Calculated properties

## ZnFe₂W (space group No. 225)
r²SCAN results
K0: 181 GPa

## AlK₂CsO₃ (space group No. 12)
r2SCAN shifted to the HSE06 gap results
refractive index n (λ → ∞): 1.67
electronic contribution to the dielectric constant: 2.80
index of refraction at 589 nm: 1.70
birefringence in the long-wavelength limit: 0.006
birefringence at 589 nm: 0.007
Abbe's number: 41

## Tutton salt K₂Ni(SeO₄)₂·6H₂O
r2SCAN+U results
μ_Ni: 1.73 μB

## Bi₄O₅Br₂ (space group No. 4)
r²SCAN results
average Bader volume of Bi: 20.6 Å3
average Bader volume of O: 13.6 Å3
average Bader volume of Br: 37.4 Å3

## Y2Ag3Cd3 (space group R3m)
r²SCAN results
volume per atom: 21 A^3/atom

## GaSbTe2 (space group R-3m)
r2SCAN+rVV10 results
mean energy of the filled antimony 5p states measured from the Fermi level: -4.13 eV
Te 5s orbital occupancy per atom: 1.8
mean energy of the filled tellurium 5s states measured from the Fermi level: -11.87 eV
Te 5p orbital occupancy per atom: 4.2
mean energy of the filled tellurium 5p states measured from the Fermi level: -3.53 eV

## CuPtLa₂ (space group No. 38)
r²SCAN results
elastic tensor component C11: 91.6 GPa
elastic tensor component C12: 53.4 GPa
elastic tensor component C13: 63.1 GPa
elastic tensor component C22: 89.1 GPa
elastic tensor component C23: 59.2 GPa
elastic tensor component C33: 80.9 GPa

## AlZnMgLa (space group No. 216)
r²SCAN results
closest La–Al contact distance: 3.09 Å
closest La–Zn contact distance: 3.09 Å
closest Mg–Zn contact distance: 3.09 Å

## Al₂RbF₇ (space group No. 10)
r²SCAN results
Al quadrupolar coupling magnitude: 6.25 MHz
frequency of the uppermost Al NQR line: 1.86 MHz

## In₂RhBa (space group No. 63)
r²SCAN results
reflectance at a wavelength of 450 nm: 45 %
reflectance at a wavelength of 550 nm: 48 %
reflectance at a wavelength of 633 nm: 53 %
reflectance at a wavelength of 650 nm: 54 %

## InZn₂Mg₈ (space group No. 12)
r²SCAN results
formation enthalpy: 0.0 eV/atom

## Cs2SnO12H6 (space group P-3)
r2SCAN+rVV10 results
average Bader volume of Cs: 32.5 Å3
average Bader volume of Sn: 10.5 Å3
average Bader volume of O: 13.5 Å3
average Bader volume of H: 1.4 Å3